As2Cd4I3 [Pa-3] by revPBE -> heat of formation -0.36 eV/atom